Computed values

## S substituting for Al at the (112)[1-10] symmetric tilt grain boundary in θ-CuAl2, one solute atom per 0.83 nm²
r²SCAN results
remark: not checked against measurements
energy of the solute at its most stable segregation site minus that on a substitutional site in bulk CuAl2: -0.43 eV